DFT results

At the DFT-r2SCAN level, NaLi6TaO6 [R-3m] shows a density of 4.16 g/cm³, an energy above competing phases of 19 meV/atom and a cohesive energy of 4.89 eV/atom.